DFT results

Q: What does r2SCAN+rVV10 give for the tetragonal polymorph of ZrO<sub>2</sub> (P42/nmc) with 6.25% of its cation sites taken by Al and 6.25% by Ta (on a (001) polar-phase template at -2% epitaxial strain, in its own energetically favored orientation, one Zr<sub>28</sub>Al<sub>2</sub>Ta<sub>2</sub>O<sub>64</sub> quasirandom configuration) (remark: this method missed its lab check)?
A: The relative energy (polar Pca2_1 film = 0) is 4.7 meV per formula unit.

Task: estimate the DFT-HSE06 result for the F–Sc complex (F<sub>O</sub>–Sc<sub>Hf</sub>) in monoclinic HfO<sub>2</sub> (P2<sub>1</sub>/c, No. 14) (charge +1, spin 1/2, on the O site with 3 Hf at a mean 2.08 Å, about C1 symmetry, nucleus: F with 2 Hf at 2.15 to 2.27 Å and 1 Sc at 2.19 Å, part of the defect, 2.78 Å from the atom with the most spin).
Answer: integrated spin magnetization in the atom's Voronoi volume 0.006 electrons and integrated p spin density inside the atomic PAW sphere 0.005 electrons

Q: What does r2SCAN+rVV10 give for a C atom (bonded to 3 H and C; one of 4 alike) of intact adsorbed SiH2(NEt2)2 on bare Mo(110) surface (coverage = 0.65/nm2) (remark: at best metastable, as a reacted form is lower)?
A: The shortest C–H bond length is 1.09 Å, the longest C–H bond is 1.10 Å, the d_C-C is 1.52 Å and the vertical position with respect to the top non-H surface atom prior to adsorption is 3.4 Å.

Task: estimate the PBE0-D3(BJ)/SMD//B3LYP-D4 result for the Si-O bond-breaking step in wet etching of Sn silicate by aqueous OH⁻ (cluster model SiF<sub>3</sub>-OSn(OH)<sub>3</sub>) (3 added explicit waters, c(etchant) = 1 mol/L, associative path instead of the lowest path located) (remark: this method missed its lab check; the metal has fewer neighbors than in many solids, so may react far more easily than its film; the metal may hold too few waters; forms with a further bridge, which can be much lower, were left out).
Answer: Gibbs free energy barrier at 25 °C (largest rise from the reactants or any preceding minimum) 30.0 kJ/mol

Task: estimate the DFT-HSE06 result for C in an interstitial position (C<sub>i</sub>) in ordered Mg<sub>0.125</sub>Zn<sub>0.875</sub>Se (F-43m, No. 216) (atomically ordered alloy) (remark: a lower state may be missing; a charge may not be stable; the host's gap may be too narrow; this method missed its lab check).
Answer: transition level ε(+2/+3) measured from the VBM 0.17 eV, transition level ε(+2/+3) measured down from the CBM 2.32 eV, transition level ε(-2/-1) measured from the VBM 2.49 eV and transition level ε(-2/-1) measured down from the CBM 0.00 eV

Task: estimate the DFT-HSE06 result for Be on the La site (Be<sub>La</sub>) in A-La<sub>2</sub>O<sub>3</sub> (remark: not checked against measurements).
Answer: highest thermodynamically stable charge state 3 e and lowest stable defect charge state -1 e

Q: What does HISS give for a regular O atom near the interface of SiO2 on Si0.5Ge0.5(001) strained to Si (0.1 Å into the Si0.5Ge0.5 from interface 2, total charge +1, reaction: H in a bond of the channel → H on the interface's O) (remark: one path at one site in one model; more than one step, with one saddle converged; not checked against measurements)?
A: The forward activation energy is 1.79 eV and the energy of the transition state relative to the final state is 1.77 eV.

Q: What does DFT-r2SCAN give for zinc blende GaN co-doped with 16.7% Be and 16.7% Ti on the cation sites (zero external stress, random alloy modelled by one Ga<sub>32</sub>Be<sub>8</sub>Ti<sub>8</sub>N<sub>48</sub> SQS) (remark: not checked against measurements)?
A: The relative energy (wurtzite phase = 0) is 6.5 meV per formula unit.

Q: What does DFT-PBEsol give for the band of the bend of OH bonded to Hf and In (the higher in wavenumber of 2 such; one mode per cell) at the reacting site after the step O-HfCl3* + H2O → O-HfCl2(OH)* + HCl (earlier: HfCl4 binds at O-H and loses Cl as HCl) on amorphous InGaZnO4 with 6.9 OH per nm² (1.2 nm² cell) (remark: such values missed their lab check in r2SCAN+rVV10; one small patch, and a learned potential made the glass; other bonds also changed, which the equation doesn't show; the product may have lower forms)?
A: The harmonic frequency ω is 845 cm⁻¹.

Q: What does DFT (LDA) give for magnesium and tungsten co-doped AlN, hexagonal BN-like polymorph with planarity enforced, 25% and 8.33% of cation sites respectively (zero external stress, random alloy modelled by one Al<sub>32</sub>Mg<sub>12</sub>W<sub>4</sub>N<sub>48</sub> SQS) (remark: not checked against measurements; a structure has almost no gap, so the k-mesh may be too coarse)?
A: The relative energy (wurtzite phase = 0) is 61.5 meV per formula unit.

Q: What does r2SCAN+rVV10 give for the polar Pca2₁ phase of ZrO<sub>2</sub> with 3.12 cat.% Ga and 3.12 cat.% V (unstressed, one Zr<sub>30</sub>GaVO<sub>64</sub> SQS, uniform polarization inversion, SA-type oxygen displacement across the cation planes, Pbcm structure on the path) (remark: not checked against measurements)?
A: The switching barrier E<sub>b</sub> is 124.5 meV per formula unit, the energy difference between the reversed and initial states at fixed dopant positions is -0.8 meV per formula unit and the spontaneous polarisation along c, taken as half the switched charge is 74.2 μC/cm2.

Task: estimate the rev-vdW-DF2 result for the reaction Cu(P(CH3)3)Cp(g) + 1/6 (CH3)3CNH2(g) → Cu(s) + CpH(g) + P(CH3)3(g) + 1/6 CH3CCH(g) + 1/6 HCN(g) (remark: this method missed its lab check, putting depositions too far uphill).
Answer: E<sub>elec</sub>(products) − E<sub>elec</sub>(reactants) 0.55 eV, ΔG at 200 °C with each gas at 1 bar -0.33 eV, ΔG at 300 °C with each gas at 1 bar -0.49 eV and ΔG at 400 °C with each gas at 1 bar -0.65 eV

Task: estimate the r2SCAN+rVV10//rev-vdW-DF2 result for the reaction Si3H8* → SiH3SiHSiH3* + H* on Si-terminated Mo3Si(110) precovered with 14.8 F per nm² (1.35 nm² cell) (remark: the same calculation in rev-vdW-DF2 missed its lab check on clean surfaces' barriers; the surface itself rearranges; the layer rearranges into a lower form than its reference; it may split as it lands; counts from the reactant's rearranged layer; may include a further rebuilding of the surface).
Answer: energy barrier for the surface reaction from the adsorbed initial state 0.90 eV

Task: estimate the rev-vdW-DF2 result for dissociation of adsorbed Ru(acac)2(CO)<sub>2</sub> into Ru(CH<sub>3</sub>C(O)CHC(CH<sub>2</sub>)O)(acac)(CO)<sub>2</sub>* and H* over Ru(0001) at a precoverage of 5.7 CO per nm² (1.59 nm² cell, acac: acetylacetonate) (remark: this method missed its lab check on clean surfaces' barriers).
Answer: energy barrier for the surface reaction from the adsorbed initial state 0.01 eV and coverage-induced shift of the transition-state energy from its clean-surface value, both relative to the gas phase -0.10 eV

Task: estimate the r2SCAN with a full core hole result for an O atom (neighbours Zn at 1.92 Å (which has 4 O), Zn at 1.97 Å (4 O), Zn at 1.98 Å (5 O), Zn at 2.25 Å (5 O)) in amorphous Ga-Zn oxide (Ga:Zn = 1:5) (defect-free, quenched sample 7, rearranged to a lower form, 1 eV broadening, energy scale calibrated to ZnO's measured peak) (remark: such values missed their lab check; a learned potential made the glass).
Answer: O K-edge onset energy (σ = 0.25 Mb) 531.80 eV, intensity-weighted mean energy of the O K-edge absorption (528–548 eV) 538.79 eV, position of the 1st of 2 absorption peaks at the O K edge 534.3 eV and photon energy of O K-edge absorption peak 2 of 2 542.3 eV

Task: estimate the harmonic transition-state theory on RPBE//rev-vdW-DF2 result for the reaction Al(C2H5)(Cp)* → Al(C2H5)* + (Cp)* on Al-terminated NiAl(100).
Answer: base-10 logarithm of the per-site reverse rate constant in s⁻¹ at 300 °C and unit coverages -1.5

Task: estimate the r2SCAN ΔSCF result for Pb on Ga's site in wurtzite GaN (P63mc) (charge +1, atom: Ga with 4 N at 1.93 to 1.96 Å, 3.3 Å from the defect) (remark: such values missed their lab check, which had only other elements).
Answer: Ga 2p binding energy shift with respect to the pristine bulk 0.43 eV, initial-state Ga 2p binding-energy shift with respect to the pristine crystal 0.45 eV and final-state contribution to the Ga 2p core-level shift relative to the perfect crystal -0.02 eV

Task: estimate the HSE06 on r2SCAN+rVV10 geometries result for the polar Pca2₁ phase of ZrO<sub>2</sub> with 12.5 cat.% Ce ((111) film, in-plane biaxial strain +2%, a single quasi-random Zr<sub>28</sub>Ce<sub>4</sub>O<sub>64</sub> configuration, best (lowest) unconstrained path found for reversing P in 32 f.u.) (remark: not checked against measurements; its saddle is one of uniform reversal).
Answer: switching barrier E<sub>b</sub> 10.6 meV per formula unit

Task: estimate the r2SCAN+rVV10 result for the band of the bend of OH bonded to Si (the higher in wavenumber of 2 such; one mode per cell) at the reacting site after the step O-H* + Hf(MeCp)2Me(OMe) → O-Hf(MeCp)Me(OMe)* + MeCpH on hydroxylated α-cristobalite SiO<sub>2</sub>(101) (single silanols, 4.9 OH/nm²) (computational cell 1.6 nm² in area) (remark: not checked against measurements; the product may have lower forms).
Answer: I<sub>IR</sub> per cell (E ⊥ surface) 2.3 km/mol

Task: estimate the RPBE result for Zr atom migration along the coincidence-matched Ir(111)/TiN(111) heterointerface with Ti-terminated TiN (coincidence-site match of 16:13 surface cells, θ = 13.9°, TiN strain 0.8%, 0.8%) (remark: the same calculation in r2SCAN missed its lab check; an idealized interface; metastable, as the host can rebuild around the defect).
Answer: migration barrier of the Zr_Ir–V_Ir complex in the [-101] direction 2.46 eV and migration barrier of the Zr_Ir–V_Ir complex in the [1-21] direction 2.46 eV

Task: estimate the HSE06 on r2SCAN+rVV10 geometries result for monoclinic (P21/c) Hf0.5Zr0.5O2 with La on 6.25% of the cation sites and Ta on 6.25% of the cation sites (clamped to the polar phase's (001) plane at +2% biaxial strain, in its own lowest orientation, one quasi-random Hf14Zr14La2Ta2O64 cell) (remark: not checked against measurements).
Answer: highest occupied level relative to that of the polar Pca2_1 film, aligned at the anions 0.04 eV and conduction-band-minimum shift from the polar Pca21 film's value, anion-aligned -0.08 eV

Q: What does r2SCAN+rVV10 give for a gain peak (mostly the antisymmetric deformation of CH3 bonded to Si) in the infrared difference spectrum (after less before, reacting groups only, field normal to the surface, 20 cm-1 line width) of the step SiMe3(NMe2) → SiMe3* + NMe2* on bare β-Si3N4(0001) (1.5 nm² cell) (remark: not checked against measurements; the product may have lower forms)?
A: The IR intensity gain per cell, expressed as a single line of equal peak height is 3.7 km/mol.

Task: estimate the DFT-r2SCAN result for Gd on the Be site (Gd<sub>Be</sub>) in wurtzite BeO (P6<sub>3</sub>mc, No. 186) (remark: may be far off, from a poor partition).
Answer: Bader charge of the Gd atom in charge state +1 2.07 e, Bader charge of the Gd atom in charge state 0 1.54 e, Bader charge of the Gd atom in charge state -1 1.62 e, Bader charge of the Gd atom in charge state -2 1.18 e and Bader charge of the Gd atom in charge state -3 1.21 e

Task: estimate the r2SCAN+rVV10 on rev-vdW-DF2 geometries result for an ordered monolayer of the phosphonic acid C4H11O3P (R-PO(OH)2 → RPO3H* + ½ H2, R = butyl) on clean niobium (110) surface (4.34 molecules/nm², 1 per cell) (remark: this kind of calculation missed its lab check; such changes were mostly too negative).
Answer: ΔWF upon coating -2.53 eV

Task: estimate the DFT-r2SCAN result for an O atom (bonded to 2 In and 2 Ga at 1.89 to 2.28 Å) in amorphous In-Ga mixed oxide with a molar In-to-Ga ratio of 1:1 (defect-free quenched configuration #8) (remark: such values missed their lab check; a learned potential made the glass).
Answer: ¹⁷O C_Q -2.81 MHz and EFG asymmetry parameter η 0.66

Task: estimate the DFT-HSE06 result for (V_O + S) near the interface of amorphous SiO<sub>2</sub> with overlying monoclinic HfO<sub>2</sub>(001) (located in the monoclinic-phase HfO<sub>2</sub>, 0.7 Å off interface #1) (remark: one site in one model; this method missed its lab check).
Answer: A<sub>iso</sub>(33S) of the atom with the highest spin population, q = +3 47.2 MHz

Q: What does DFT-r2SCAN give for cubic ZnS (F-43m) containing 8.0×10²⁰ cm⁻³ substitutional Br on S sites (3.12% site fraction) (neutral dopants in a periodic supercell, undoped r2SCAN lattice parameters, without SOC) (remark: not checked against measurements)?
A: The electron–dopant coupling strength (RMS matrix element × cell volume, Δk = 0.58 Å⁻¹, 1.17 eV from the CB edge) is 28 eV Å³.

Task: estimate the rev-vdW-DF2//r2SCAN+rVV10 result for NH2 adsorbed on graphite(0001) (coverage 0.77 per nm², intact) (remark: not checked against measurements).
Answer: E<sub>slab</sub>+ads − E<sub>slab</sub> − E<sub>ads</sub>,free -0.16 eV

Task: estimate the DFT-r2SCAN result for an O atom (neighbours In at 2.07 Å (which has 6 O), In at 2.16 Å (6 O), In at 2.23 Å (6 O), In at 2.41 Å (6 O)) in a-InGaZnO (In:Ga:Zn = 4:1:1) (defect-free quenched configuration #7) (remark: not checked against measurements; a learned potential made the glass).
Answer: O 1s binding energy shift in the initial-state approximation, relative to the O mean in the pristine film -0.79 eV

Q: What does DFT-r2SCAN give for the O–Si complex (O<sub>N</sub>–Si<sub>B</sub>) in hexagonal BN (expt. lattice, Q = 0)?
A: The 2-atom average of the B net atomic charge (Bader) at 1.9 Å from the defect center is 2.25 e, the 2-atom average of the N net atomic charge (Bader) at 2.1 Å from the defect center is -2.25 e, the 2-atom average of the N net atomic charge (Bader) at 2.6 Å from the defect center is -2.21 e, the 2-atom average of the B net atomic charge (Bader) at 2.7 Å from the defect center is 2.22 e, the 2-atom average of the N net atomic charge (Bader) at 3.1 Å from the defect center is -2.22 e and the 2-atom average of the B net atomic charge (Bader) at 3.3 Å from the defect center is 2.22 e.

Q: What does DFT-r2SCAN give for an O atom (bonded to 4 Zn; 2.91 Å from the defect) at an O vacancy holding two H (charge 0; as two H on metals; the missing O was bonded to 1 In and 3 Zn; nearest metals Zn at 1.8 Å, In at 1.8 Å, Zn at 2.2 Å, Zn at 2.7 Å and In at 3.2 Å) in amorphous In-Zn mixed oxide with a molar In-to-Zn ratio of 1:2 (remark: such values missed their lab check; a learned potential made the glass)?
A: The ¹⁷O C_Q is 1.57 MHz and the EFG asymmetry parameter η is 0.64.

Task: estimate the PBEsol on HSE06 geometries result for Y on the Sn site (Y<sub>Sn</sub>) in rutile SnO<sub>2</sub> (P4<sub>2</sub>/mnm, No. 136) (charge +1, spin 1, about C2v symmetry, nucleus: Sn with 6 O at 1.99 to 2.16 Å, 2.16 Å from the atom with the most spin, mean of 2 alike) (remark: not a gapped ground state in this method; the isotropic part lacks core polarization).
Answer: isotropic component of the tin-119 hyperfine tensor 80.0 MHz and axial component b of the tin-119 hyperfine tensor (A∥ = A<sub>iso</sub> + 2b) 1.96 MHz